compound & space group & case & method & atomic magnetic moment of carbon [Bohr magnetons] & atomic magnetic moment of oxygen [Bohr magnetons] \\
\hline
Co & Fm$\bar{3}$m, No. 225 & C-O interstitial pair, supercell of 108 sites, d(C–O) = 4.31 Å, no host neighbors in common, CN(C–Co) = 6, CN(O–Co) = 6 & DFT (r2SCAN) & 0.15 & 0.18 \\